Within DFT (LDA), Sc3Pt2In in #123 is found to have an electronic density of states near the Fermi level (within about 0.2 eV) of 0.720 states/eV per atom. Within optB88-vdW, CrHfWN3 in P3m1 (on the lattice of CrTiWN3) is found to have an electronic density of states near the Fermi level (within about 0.2 eV) of 0.449 states/eV per atom. TiZrCN in #160 (keeping the HfZrCN lattice) was studied in rev-vdW-DF2, where its electronic density of states near the Fermi level (within about 0.2 eV) equals 0.351 states/eV per atom and its mean Fermi velocity ⟨v_F⟩ equals 5.874 10⁵ m/s. Within DFT-PBEsol, ZnTlAsSe in #160 is found to have an electronic density of states near the Fermi level (within about 0.2 eV) of 0.033 states/eV per atom, an arithmetic mean of the Voigt and Reuss shear moduli of 21.91 GPa, a modulus of elasticity (Hill average) of 57.66 GPa, a C11 of 87.20 GPa, a C12 of 38.17 GPa and a C13 of 31.46 GPa. Ba2IrCu in #160 (+0.75% (0001) biaxial strain) was studied in DFT-r2SCAN, where its electronic density of states near the Fermi level (within about 0.2 eV) equals 0.489 states/eV per atom, its energy relative to the unstrained structure equals 1.170 meV atom⁻¹ and its direction-averaged in-plane stress σ_ip (positive for tension) equals 0.695 GPa. MgAuZn2Se4 in #121 was studied in MS0, where its electronic density of states near the Fermi level (within about 0.2 eV) equals 0.602 states/eV per atom. Hf4AlSiC2 in #187 (keeping the Ti4AlSiC2 lattice) was studied in DFT-HSE06, where its electronic density of states near the Fermi level (within about 0.2 eV) equals 0.264 states/eV per atom. Within DFT-HSE06, TiNbAl2 in #123 is found to have an electronic density of states near the Fermi level (within about 0.2 eV) of 0.397 states/eV per atom and a mean Fermi velocity ⟨v_F⟩ of 6.931 10⁵ m/s. HgSbP in #8 (uniaxially strained by +0.8% along [010]) was studied in HSE06+D3(BJ), where its electronic density of states near the Fermi level (within about 0.2 eV) equals 0.060 states/eV per atom. SrAg5Zn in I-4m2 was studied in HSE12s, where its electronic density of states near the Fermi level (within about 0.2 eV) equals 0.379 states/eV per atom. V3S2 in #139 (at p = 3 GPa) was studied in r2SCAN+D3(BJ), where its electronic density of states near the Fermi level (within about 0.2 eV) equals 0.641 states/eV per atom. CaCrMnP2 in #119 (+1.5% (100) biaxial strain) was studied in DFT-PBEsol, where its electronic density of states near the Fermi level (within about 0.2 eV) equals 0.584 states/eV per atom, its spin polarization near the Fermi level equals -6.37 %, its maximum spin magnetic moment on a single atom equals 1.667 Bohr magnetons, its energy relative to the unstrained structure equals 3.421 meV atom⁻¹ and its direction-averaged in-plane stress σ_ip (positive for tension) equals 2.354 GPa.